DFT results

[r²SCAN] cubic HfNbBe4 (F-43m): net magnetization = 0.37 μB/atom
[r²SCAN] tetragonal Co2Ge3Se4S4 (I-4): net magnetization = 0.00 μB/atom
[PBE] tetragonal Na4WO5 (P4/n): net magnetization = 0.00 μB/atom
[PBE] PbFCl-type GdOBr (P4/nmm): net magnetization = 0.00 μB/atom
[r²SCAN] PbGeF6 (R-3): net magnetization = 0.00 μB/atom
[PBE] AgICl8 (C2/c): net magnetization = 0.00 μB/atom
[r²SCAN] orthorhombic GdAg4Si2 (Cmmm): net magnetization = 0.00 μB/atom
[PBE] orthorhombic ScNiGa (Pnma): net magnetization = 0.00 μB/atom
[r²SCAN+rVV10] orthorhombic Zn2HfSe4 (Cccm): net magnetization = 0.00 μB/atom
[r²SCANh] monoclinic Ba2LaNbO6 (C2/m): net magnetization = 0.00 μB/atom
[r²SCAN] Na2LiAlF6 (Fm-3m): net magnetization = 0.00 μB/atom
[r²SCAN+rVV10] tetragonal CdFe2Se4 (I-4): net magnetization = 0.00 μB/atom